Calculated properties

Formula, Space group, Functional, Volume [Å³ per atom]
CaLaPdZn2, Imm2, r2SCAN+SOC, 22.4
rhombohedral Br₆CdSi, "R-3, rhombohedral", PET-MAD-S 1.6+D3(BJ) (machine-learned potential), 26.3